Calculated properties

AM05 run on PdFeCo₃Ni₃ [P4mm] finished: E_f = 0.02 eV/atom